With PBEsol ΔSCF on HSE06 geometries, we obtain for a Si atom (bonded to 1 O at 1.62 Å, 1 N at 1.84 Å and 2 Si at 2.36 to 2.41 Å; 2.3 Å from the defect's centre; 0.7 Å into the Si from the interface) at interstitial H (charge +1; at the interface) in a stack of Si$_{4}$O$_{5}$N$_{2}$/Si(001) interface (remark: atoms' shifts narrowly missed their lab check; one small model of the interface; the frozen core made Si's shifts 12% too large in test molecules) a Si 2p core-level shift relative to the same atom in the defect-free structure of 0.69 eV, an initial-state part of the defect-induced Si 2p BE shift (same atom, with vs. without the defect) of 0.79 eV and a ΔE$_{B}$^final(Si 2p), screening term only, vs. the same atom without the defect of -0.10 eV. Calculations on Ru/Au(2 ML)/Ru(0001) with the overlayer pseudomorphic, single adatom with transition-state theory on RPBE with r2SCAN+rVV10's prefactor (remark: not checked against measurements; the adatom is metastable, as it's lower once it enters or rearranges the surface; the added element's arrangement is assumed) yield a surface-diffusion hop rate per path, lowest-barrier direction, 25 °C of 0.36 s⁻¹, a surface-diffusion hop rate per path, lowest-barrier direction, 100 °C of 130 s⁻¹, a surface-diffusion hop rate per path, lowest-barrier direction, 250 °C of 110000 s⁻¹ and a surface-diffusion hop rate per path, lowest-barrier direction, 400 °C of 4.8e+06 s⁻¹.